DFT results

Task: estimate the rMS-RPBEl result for fcc iridium (+3% biaxial strain in the (110) plane).
Answer: density of states within about 0.2 eV of the Fermi level 0.957 states/eV per atom, mean Fermi velocity 7.498 10⁵ m/s, energy relative to the unstrained cell 61.72 meV/atom and mean in-plane stress, positive in tension 22.27 GPa

Task: estimate the r2SCAN result for monoclinic Rh3ReAs4 in Pm.
Answer: density of states within about 0.2 eV of the Fermi level 0.508 states/eV per atom

Q: What does LDA give for monoclinic In2Zr2Se3S3 in Pm (+2% biaxial strain in the (001) plane)?
A: The density of states within about 0.2 eV of the Fermi level is 0.627 states/eV per atom.

Q: What does LDA give for Os2Fe4GaSn in Amm2?
A: The density of states within about 0.2 eV of the Fermi level is 1.149 states/eV per atom, the spin polarisation near the Fermi level is -21.99 % and the largest spin moment on one atom is 2.033 μB.

Q: What does r2SCAN give for tetragonal FeRh3Ni3 in I4mm?
A: The density of states within about 0.2 eV of the Fermi level is 1.055 states/eV per atom, the spin polarisation near the Fermi level is -29.80 % and the largest spin moment on one atom is 3.164 μB.

Q: What does vdW-DF3-opt2 give for RuCoIr6 in P4/mmm (at 10 GPa)?
A: The density of states within about 0.2 eV of the Fermi level is 1.091 states/eV per atom.

Q: What does PBEsol give for tetragonal Cd6LaSc in P4/mmm (+0.8% biaxial strain in the (001) plane)?
A: The density of states within about 0.2 eV of the Fermi level is 0.404 states/eV per atom, the energy relative to the unstrained cell is 0.516 meV/atom and the mean in-plane stress, positive in tension is 0.416 GPa.

Q: What does MS2 give for tetragonal TaCuGa2 in P4/mmm?
A: The density of states within about 0.2 eV of the Fermi level is 0.220 states/eV per atom and the mean Fermi velocity is 7.627 10⁵ m/s.

Task: estimate the PBEsol result for A15 Ta3Sn (+2% biaxial strain in the (110) plane, other dimensions held).
Answer: density of states within about 0.2 eV of the Fermi level 1.137 states/eV per atom, energy relative to the unstrained cell 17.58 meV/atom and mean in-plane stress, positive in tension 7.425 GPa

Task: estimate the MVS result for tetragonal WIr8 in I4/mmm.
Answer: density of states within about 0.2 eV of the Fermi level 0.666 states/eV per atom

Task: estimate the OFR2 result for rhombohedral W2CoCuAl4 in R-3m.
Answer: density of states within about 0.2 eV of the Fermi level 0.667 states/eV per atom

Task: estimate the PBEsol result for orthorhombic Ti3Nb2Ru3 in Cmmm.
Answer: density of states within about 0.2 eV of the Fermi level 0.698 states/eV per atom

Q: What does revTPSS give for Mg2Sc2Nb in I4/mmm?
A: The density of states within about 0.2 eV of the Fermi level is 0.968 states/eV per atom.

Task: estimate the PBEsol result for trigonal Fe7Co3 in P3m1 (remark: doubtful: it relaxed to a cell whose proportions differ from the given one's by over 8%).
Answer: density of states within about 0.2 eV of the Fermi level 1.229 states/eV per atom, spin polarisation near the Fermi level -3.17 % and largest spin moment on one atom 1.491 μB

Task: estimate the vdW-DF-C09 result for trigonal V2IrNi2Si4 in P3m1 (-1% uniaxial strain along [0001]).
Answer: density of states within about 0.2 eV of the Fermi level 0.534 states/eV per atom, spin polarisation near the Fermi level 38.00 % and largest spin moment on one atom 0.672 μB

Task: estimate the HSE06 result for monoclinic Au5Bi in P2/m (remark: doubtful: it relaxed to a cell whose proportions differ from the given one's by over 8%).
Answer: density of states within about 0.2 eV of the Fermi level 0.280 states/eV per atom

Q: What does PBEsol give for orthorhombic RuCoNiCu2Al5 in Amm2 (-3.6% uniaxial strain along [001], other dimensions held)?
A: The density of states within about 0.2 eV of the Fermi level is 0.290 states/eV per atom, the largest spin moment on one atom is 0.000 μB, the energy relative to the unstrained cell is 15.97 meV/atom and the uniaxial stress, positive in tension is -11.95 GPa.

Q: What does vdW-DF-cx give for orthorhombic V5CuC2 in Immm (on the lattice of V5AuC2)?
A: The density of states within about 0.2 eV of the Fermi level is 0.756 states/eV per atom.

Task: estimate the PBEsol result for orthorhombic CoPtGa8 in Cmmm (on the lattice of CoPtSn8).
Answer: density of states within about 0.2 eV of the Fermi level 0.634 states/eV per atom

Q: What does r2SCAN give for tetragonal ZnSc2CSn in P4/mmm?
A: The density of states within about 0.2 eV of the Fermi level is 0.153 states/eV per atom.

Q: What does BEEF-vdW give for cubic Ca3ZnO in Pm-3m (-2% biaxial strain in the (110) plane)?
A: The density of states within about 0.2 eV of the Fermi level is 0.637 states/eV per atom, the energy relative to the unstrained cell is 6.021 meV/atom and the mean in-plane stress, positive in tension is -2.046 GPa.

Task: estimate the HSE06 result for tetragonal In6GaBi in P4/mmm (+3% biaxial strain in the (100) plane).
Answer: density of states within about 0.2 eV of the Fermi level 0.371 states/eV per atom

Task: estimate the PBEsol result for tetragonal La2Pt4InSi3 in P-4m2 (+2% biaxial strain in the (001) plane).
Answer: density of states within about 0.2 eV of the Fermi level 0.515 states/eV per atom, energy relative to the unstrained cell 6.939 meV/atom and mean in-plane stress, positive in tension 2.626 GPa

Q: What does LDA give for Sc5Ni in C2/m (at 4 GPa)?
A: The density of states within about 0.2 eV of the Fermi level is 1.321 states/eV per atom.